Crystal, System, Functional, Remark, Result
α-cristobalite SiO2(101) with 4.9 single silanols per nm², "reaction O-SiH2(SiH3)* + H2O → O-SiH2(OH)* + SiH4 (co-reactant's ligand exchange; following O-H* + Si3H8 → O-SiH2(SiH3)* + SiH4; the grafted Si is bonded to one O of the surface), 1.63 nm² cell", rev-vdW-DF2//r2SCAN+rVV10, not checked against measurements, "pre-reaction adsorption energy (negative = energetically favorable) -0.67 eV; ΔE from infinitely separated reactants to infinitely separated products -1.31 eV; final-state energy with the by-product desorbed, referenced to the isolated reactants (best site found) -1.36 eV; energy of the adsorbed products relative to the separated reactants, prior to desorption -1.56 eV; E_des of the gas-phase product 0.25 eV"
clean Si(001)-(2×1) with rebonded SB steps, "reaction SnH4(g) → SnH3* + H* (dissociative adsorption) at the two atoms of the upper terrace's last dimer (bare Si and bare Si), 4.73 nm² cell", rev-vdW-DF2//r2SCAN+rVV10, "not checked against measurements; a structure isn't fully relaxed; the steps were kept buckled, though a level form with spins is lower in some methods; the surface has already gained unpaired spins", ΔE_ads before reaction (negative if bound) -0.45 eV